First-principles data

[r2SCAN meta-GGA] CdO, (110) film, about 9 Å thick, with Cu for the outermost Cd: calculated band gap = 0.20 eV
[r2SCAN meta-GGA] vanadium zirconium niobium oxide VZr2NbO8 in I-4: largest spin moment on one atom = 1.489 μB
[PET-OMAD-S (machine-learned potential)] HfSi in P63/mmc, (11-20) surface, 5.6 Å film: surface energy = 1.83 J/m²
[DFT (PBEsol)] rock-salt CsF(1 1 0) surface, 8.4-Å-thick slab: mean distance to the nearest neighbour = 2.790 Å, distance between the film's outermost nuclei = 6.287 Å, shortest distance between two atoms = 2.788 Å
[DFT (PBEsol)] Nb2PdSe3S3, 2D sheet (remark: doubtful): work function = 5.32 eV
[DFT (PBEsol)] Pt8Ge3Si5 in Cm, neutral Ge-on-Pt antisite defect (Ge_Pt) (site 5 of 6), 32 atoms per supercell, pure elements as reference: formation energy = 2.97 eV
[rev-vdW-DF2] herzenbergite (SnS), substitutional Ga impurity at the Sn site (Ga_Sn), 6.25% Ga substitution (remark: doubtful): net spin moment of the cell = 0.333 μB, largest spin moment on one atom = 0.086 μB
[revPBE] Rb2CO3 in P63/mcm (remark: doubtful: it includes the strain energy of another functional's geometry): formation energy = -1.56 eV per atom; vs observed: Rb2CO3 (P21/c): formation enthalpy = -1136 kJ/mol (298 K)